Simulation summary

With one-shot HSE06 on r2SCAN+rVV10 orbitals and geometries, we obtain for a free-standing (100) film of 6 cation layers cut from brookite (Pbca) TiO2 (indexed on a 9.2 × 5.4 × 5.1 Å cell, with 1 × (O replaced by 2 Cl) on each face per 28 Å² cell) (remark: not checked against measurements; these methods wrongly put other TiO2 phases below rutile) an energy relative to the bulk rutile (P42/mnm) phase and free HCl and H2O at 0 K of 162.1 meV per cation and an excess energy of the underlying bulk polymorph over bulk rutile (P42/mnm) of -42.7 meV per cation.